Compound & Symmetry & System & Functional & Remark & Result \\
\hline
gas-phase dissociative ionization e⁻ + Ga(MeCp) → Ga + MeCp⁺ + 2 e⁻ & - & - & B2GP-PLYP-D3(BJ)//ωB97X-D3(BJ) & not checked against measurements; a ground state's spin is unsure & thermochemical onset at 0 K 11.52 eV \\
isolated slab with 6 metal-atom layers built from bulk ferroelectric Pca21 Hf0.5Zr0.5O2 in the (001) orientation & - & adsorbate-free, polar axis c, Hf and Zr ordered in alternate layers, +/− faces defined by the as-cleaved polarization & r2SCAN on r2SCAN+rVV10 geometries & not checked against measurements & bulk energy of the parent phase with respect to monoclinic P21/c bulk 55.3 meV per cation \\
polar orthorhombic (Pca21) Hf0.5Zr0.5O2 with Mg on 3.12% of the cation sites and W on 3.12% of the cation sites & - & stress-free, one quasi-random Hf15Zr15MgWO64 cell & hybrid DFT (HSE06) & not checked against measurements & calculated band gap (counting any defect levels) 4.04 eV \\
amorphous In-Zn oxide (In:Zn = 1:1) & - & O atom (neighbours Zn at 1.93 Å (which has 4 O), In at 2.18 Å (5 O), In at 2.21 Å (6 O), In at 2.30 Å (5 O)), defect-free, quenched sample 1, 1 eV broadening, energy scale calibrated to ZnO's measured peak & LAK with a full core hole on r2SCAN geometries & such values missed their lab check; a learned potential made the glass & oxygen K-edge XAS onset (0.25 Mb cross-section threshold) 531.70 eV; centre of gravity of the oxygen K-edge X-ray absorption spectrum over 528–548 eV 538.15 eV; position of the 1st of 4 absorption peaks at the O K edge 533.2 eV; O K-edge XAS peak position (peak 2 of 4) 535.6 eV; O K-edge absorption peak energy (3rd of 4 peaks) 538.0 eV; oxygen K-edge absorption peak energy (4th of 4 peaks) 541.6 eV \\
Si & - & complex formed by zinc on a lattice site and interstitial lithium, charge -1, atom: Si with 3 Si at 2.34 to 2.37 Å, 1 Zn at 2.40 Å and 1 Li at 2.63 Å, 2.4 Å from the defect & PBEsol ΔSCF on r2SCAN geometries & such values missed their lab check; one k-point can split like atoms by about 0.3 eV; the frozen core may make Si's shifts 10 to 20% too large & Si 2p core-level shift relative to the perfect crystal -0.75 eV \\
bare Ru(0001) & - & surface Ru atom (bonded to 9 Ru, and to C of the adsorbate; level with the adsorbate-free surface's top heavy atom; one of 2 alike) beside intact adsorbed C2H2, coverage 0.99 per nm² & RPBE ΔSCF on r2SCAN+rVV10 geometries & - & ruthenium 3d5/2 electron binding energy below the Fermi level after calibration against a single experimental peak 279.75 eV; XPS chemical shift of Ru 3d5/2 from the substrate component -0.24 eV \\
B at the bcc Mo Σ5 (210)[001] symmetric tilt GB & - & most stable interstitial site, solute coverage of 1 atom per 0.89 nm² & DFT (r2SCAN) & this method missed its lab check & impurity segregation energy, bulk Mo interstitial site as zero (negative = exothermic segregation) -3.18 eV \\
the reaction Ti(NH)I* + H* → Ti(NH)* + HI* on N/Ti-terminated TiN(100) & - & - & harmonic transition-state theory on RPBE//rev-vdW-DF2 & no saddle, and the path may rise further & log10 of the forward rate constant in s⁻¹ at 200 °C, per site at unit coverages -13.3; log10 of the forward rate constant in s⁻¹ at 300 °C, per site at unit coverages -8.4; log10 of the forward rate constant in s⁻¹ at 400 °C, per site at unit coverages -5.2; log10 of the reverse rate constant in s⁻¹ at 300 °C, per site at unit coverages 13.1 \\
the gas-phase dissociative ionization e⁻ + SiMe2I2 → SiMeI2⁺ + CH3 + 2 e⁻ & - & - & ωB97M-V//ωB97X-D3(BJ) & not checked against measurements & thermochemical onset at 0 K 10.76 eV \\
SiO2 on the polar faces of GaN & - & Ga atom (bonded to 3 O at 1.80 to 1.83 Å and 1 N at 1.98 Å; 1.2 Å into the amorphous SiO2 from the interface at the N face (000-1) of GaN) in a stack & hybrid DFT (HSE06) & one small model of the interface & ground-state intrinsic atomic orbital charge q_IAO of Ga 1.14 e \\
Al3Sc & Pm-3m & free-standing [111] NW (diameter 0.78 nm), 20-atom Al15Sc5 repeat unit & DFT (r2SCAN) & - & fractional coordination loss 1 − ⟨Z⟩/Z_bulk of the ideal cut (neighbors within 3.47 Å) 37 %; fraction of undercoordinated atoms in the ideal bulk-cut structure 90 % \\
Mo2N & I41/amd & free-standing 0.8 nm diameter [100] nanowire, 18 atoms per repeat, as Mo12N6 & DFT (r2SCAN) & partly reconstructed from the ideal cut & average change in bond distances from the unrelaxed bulk cut to the optimized geometry 4.2 %; maximum wire width measured from nucleus to nucleus 7.7 Å \\
gas-phase reaction LaCp3(thf) → LaCp3 + THF & - & thf: tetrahydrofuran & PBE0-D3(BJ) & not checked against measurements & bond dissociation enthalpy at 298 K 70.4 kJ/mol; reaction entropy at a temperature of 298 K and a pressure of 1 bar 167 J/(mol K) \\
gaseous TiOI⁺ & - & singlet, cation of: iodooxotitanium & ωB97X-D3(BJ) & - & harmonic wave number ν̃ of vibration 1 of 3 in order of increasing energy 191 cm^-1; harmonic wave number ν̃ of vibration 2 of 3 in order of increasing energy 369 cm^-1; harmonic wave number ν̃ of vibration 3 of 3 in order of increasing energy 1190 cm^-1 \\
amorphous HfO2 with 6.7 OH per 100 Å² of surface & - & reaction OH* + CF3COOH → O2CCF3* + H2O, 1.19 nm² supercell & r2SCAN+rVV10 & not checked against measurements; one patch of a glass that a learned potential made & E(adsorbed products) − E(separated reactants) -1.69 eV; E(separated products) − E(separated reactants) -0.93 eV; E_des of the gaseous product 0.76 eV \\
[VO2Cl2(OH)]²⁻(aq) & - & trigonal-bipyramidal geometry, singlet state & ωB97M-V/SMD//B3LYP-D4 with no outer waters & - & smallest V–Cl Wiberg bond index (WBI) 0.40; V–Cl Wiberg bond index (highest value) 0.49; vanadium–oxo Wiberg bond order (WBO) 1.76; Wiberg bond order of the V–hydroxide bond 0.60 \\
the gas-phase protolysis Ni(CH2CHCH2)Cp + CH3OH → Ni(CH2CHCH2)(CH3O) + CpH & - & - & ωB97M-V//ωB97X-D3(BJ) & this method missed its lab check on activation energies; the saddle lies below the separated products & enthalpy barrier at 298 K with respect to the free reactants on the singlet potential energy surface 83.6 kJ/mol \\
cobalt cluster containing 5 atoms, supported on rhodium(111) & - & lowest-energy non-flat-lying structure & DFT-PBEsol & - & minimum Co-Co interatomic distance in the cluster 2.28 Å; min. distance to a surface rhodium atom 2.37 Å; Q_Bader of the cluster 0.82 e; Hirshfeld net spin population N↑ − N↓ of the cluster 10.1 Bohr magnetons; E_adh (vs. isolated cluster at its as-adsorbed geometry, positive if bound) 10.49 eV \\
low-density non-crystalline InGaZnO4 (mass density 5.24 g/cm³) & - & O atom (neighbours Ga at 1.82 Å (which has 5 O), Ga at 1.92 Å (4 O), Zn at 1.97 Å (4 O); 2.48 Å from the defect) at interstitial H (charge -1; as H on metal; nearest metals Ga at 1.6 Å, In at 2.0 Å, Ga at 2.9 Å, Ga at 3.1 Å and Ga at 3.1 Å) & LAK on r2SCAN geometries & such values missed their lab check; a learned potential made the glass; usually not the lowest form at this charge; the sign means little, as η is near 1 & ¹⁷O C_Q 4.97 MHz; quadrupolar asymmetry parameter ηQ 0.96 \\
hydroxylated α-Al2O3(0001) surface with 15.3 bridging OH groups per nm² & - & C atom (in C6H6N; bonded to N and 2 C) of the adsorbed product of the step OH* + aniline → NHPh* + H2O, 0.73 nm⁻² coverage & HSE06 ΔSCF on r2SCAN+rVV10 geometries & the product may have lower forms & C 1s core ionization energy (relative to the vacuum level of the surface with no adsorbate, calibrated using one experimental peak) 289.71 eV \\
interstitial O in amorphous In-Ga-Zn oxide (In:Ga:Zn = 2:1:3) & - & at a site where it rests at charge 0 as a peroxide ion, with O bonded to Zn at 2.14 Å, In at 2.27 Å, In at 2.34 Å, and O bonded to Zn at 2.06 Å, Zn at 2.07 Å, Ga at 2.23 Å, Fermi level at the conduction band minimum, against ½O2 & DFT (r2SCAN) & a learned potential made the glass; not checked against measurements, and a related check on crystals missed; a single hole may be bound too weakly; one site in one model & formation energy in charge state -1 0.19 eV \\
gaseous HfI4 & - & at 10 Pa with 100 Pa N2 as the bath gas & unimolecular rate theory on ωB97M(2)//PBE0-D3(BJ) & the same calculation in ωB97M-V missed its lab check on main-group rates & log10 of the upper-bound overall first-order rate of one-step unimolecular decomposition in s⁻¹ at 100 °C -33.0; log10 of the upper-bound overall first-order rate of one-step unimolecular decomposition in s⁻¹ at 200 °C -22.6; log10 of the upper-bound overall first-order rate of one-step unimolecular decomposition in s⁻¹ at 300 °C -16.1; log10 of the upper-bound overall first-order rate of one-step unimolecular decomposition in s⁻¹ at 400 °C -11.7 \\
gaseous SCl2 & - & name: sulfur dichloride & ωB97M-V//ωB97X-D3(BJ) & - & sulfur 3p content of the orbital containing the added electron in the relaxed negative ion 76 %; chlorine 3p content of the orbital containing the added electron in the relaxed negative ion 23 %; rms radius of the added electron's orbital at the anion equilibrium geometry 1.7 Å \\
gas-phase DI channel e⁻ + WO(NH2)2 → 2e⁻ + W(NH2)2⁺ + O & - & - & CCSD(T)//ωB97X-D3(BJ) & not checked against measurements; some of this molecule's thresholds have a large triples correction & thermochemical onset at 0 K 14.64 eV \\
aqueous-phase scission of the gallium–phosphorus bond in Ga(OH)2(H2O)-PH2 (a molecular model for GaP) by the OH⁻ ion & - & 1 further explicit water, etchant at 1 mol/L, hydrolysis & PBE0-D3(BJ)/SMD//B3LYP-D4 & this method missed its lab check; the change with temperature is unreliable; the metal has fewer neighbors than in many solids, so may react far more easily than its film; the metal may hold too few waters; with so few waters the separated reactants lie too high, so the etchant seems too reactive; ωB97M-V's barriers on metals are below measured ones & decadic logarithm of the Eyring–Polanyi rate per bond in s⁻¹ at 80 °C with etchant at 1 mol dm⁻³ -2.4 \\
amorphous oxide of In and Ga in the atomic ratio 1:1 & - & Ga atom (neighbours O at 1.85, 1.86 and 1.87 Å; nearest metal In at 3.02 Å; 1.77 Å from the defect) with the most spin in its sphere at an O vacancy holding one H (charge 0; as H on metal; the missing O was bonded to 3 Ga; nearest metals Ga at 1.8 Å, In at 2.0 Å, Ga at 2.7 Å, Ga at 3.3 Å and Ga at 3.4 Å) & HSE06 on r2SCAN geometries & not checked against measurements; a learned potential made the glass; this method's Ga and In couplings were 30 to 70% too small in two measured radicals; the isotropic part lacks core polarization; this form is never the stable one in HSE06 & ⁶⁹Ga isotropic hyperfine coupling constant 1485 MHz; principal value of A(⁶⁹Ga) with the smallest magnitude 1415 MHz; intermediate-magnitude principal value of the ⁶⁹Ga hyperfine tensor 1417 MHz; ⁶⁹Ga hyperfine principal value (largest in magnitude) 1623 MHz \\
otherwise hydrogen-covered silicon (001)-(2×1) surface & - & reaction SiH2Cl* + H* → SiH2* + HCl(g) (elimination from an adsorbed fragment; the group's Cl leaves with the other site's H, and its Si atom bonds to that site) at neighbouring atoms of two dimers in one row (Ge-SiH2Cl and Ge-H), 2.36 nm² surface cell & ωB97M-V//r2SCAN+rVV10 & not checked against measurements & reaction energy to the separated products 1.97 eV; reaction energy with products still adsorbed 1.77 eV; desorption energy of the gas-phase product 0.20 eV \\
NH(a) + O(a) → OH(a) + N(a) on Ir(211) & - & - & r2SCAN+rVV10//rev-vdW-DF2 & not checked against measurements & reaction energy at infinite separation of the adsorbed species 0.07 eV \\
reaction [Co(H2O)6]²⁺ + C6H5N3 ⇌ [Co(C6H5N3)(H2O)5]²⁺ + H2O in aqueous solution & - & ligand, in any protonation state: benzotriazole & PBE0-D3(BJ)/SMD//B3LYP-D4 with 12 explicit outer waters & the same calculation in ωB97M-V/SMD missed its lab check; the method's mean absolute error on like measurements is 2.2 log units & base-10 logarithm of the binding constant K at 25 °C 1.3 \\
gas-phase dissociative electron attachment e⁻ + CuCp(OH2) → Cu(OH2)⁻ (as loosely held pieces) + Cp & - & - & r2SCAN-D4//ωB97X-D3(BJ) & not checked against measurements & thermochemical onset at 0 K 1.55 eV \\
a free-standing (001) film of 6 cation layers cut from anatase (I41/amd) TiO2 & - & 2×2 cell, with 3 HCl taken up on each face per 57 Å² cell & one-shot HSE06 on r2SCAN+rVV10 orbitals and geometries & not checked against measurements; sensitive to the arrangement of H & ionization energy shift with respect to the bare film (referenced to the bulk band edge, average of both faces) 1.23 eV \\
breakup of surface-bound SiCl2OC(CH3)(CHC(CH3)(O)) into surface-bound acac and SiCl2 fragments on the PtSi(011) slab terminated by silicon (bulk cell edges b < a < c) & - & acac: acetylacetonate & harmonic transition-state theory on r2SCAN+rVV10//rev-vdW-DF2 & the same calculation in rev-vdW-DF2 missed its lab check on barriers; the barrier may be far too high, as the path may not begin at the reactant's lowest pose & base-10 logarithm of the forward reaction rate constant in s⁻¹ at 200 °C -5.5; base-10 logarithm of the forward reaction rate constant in s⁻¹ at 300 °C -2.0; base-10 logarithm of the forward reaction rate constant in s⁻¹ at 400 °C 0.4; log10 of the reverse rate constant in s⁻¹ at 300 °C, per site at unit coverages 4.8 \\